Simulation summary

When AlN (wurtzite, overall cation-site occupancy: Mg 12.5%, Zr 12.5%, dopants in full columns along c) (unstrained single-domain Al36Mg6Zr6N48 supercell) is calculated with r2SCAN (remark: not checked against measurements), the stress-form piezoelectric constant (e33) is 1.93 C m⁻², the stress-form piezoelectric constant (e31) is -0.69 C m⁻², the stress-form piezoelectric constant (e15) is -0.28 C m⁻² and the e31,eff of a substrate-clamped thin film is -1.44 C m⁻².

We ran r2SCAN on wurtzite-type Al0.67Sc0.33N with zinc substituted on 8.33% and titanium on 8.33% of the cation sites (0 GPa, Al24Sc16Ti4Zn4N48 quasirandom supercell, single configuration, one polar domain) (remark: not checked against measurements; functionals disagree widely) and found that its stress-form piezoelectric constant (e33) is 2.87 C m⁻².

We ran LDA on Hf0.5Zr0.5O2:Ca (Pca2₁, 6.25% cation-site substitution, 3.12% of O sites vacant for charge balance) (film orientation (111), biaxial strain -2%, alloy model: one Hf15Zr15Ca2O62 SQS, domain state: single, tensor axes: 1 = long axis, 3 = P direction from the fluorite reference) (remark: not checked against measurements) and found that its stress-form piezoelectric constant (e33) is -2.06 C m⁻², its stress-form piezoelectric constant (e31) is -0.06 C m⁻², its stress-form piezoelectric constant (e32) is -1.95 C m⁻², its stress-form piezoelectric constant (e15) is 0.01 C m⁻² and its stress-form piezoelectric constant (e24) is 0.70 C m⁻².

When wurtzite GaN with Mg on 25% of the cation sites and Mo on 8.33% of the cation sites (stress-free, one quasi-random Ga32Mg12Mo4N48 cell, single domain) is calculated with r2SCAN (remark: not checked against measurements; the gap is narrow, which makes responses unsure), the stress-form piezoelectric constant (e33) is 0.97 C m⁻², the stress-form piezoelectric constant (e31) is -0.32 C m⁻², the stress-form piezoelectric constant (e15) is -0.22 C m⁻² and the e31,eff of a substrate-clamped thin film is -0.64 C m⁻².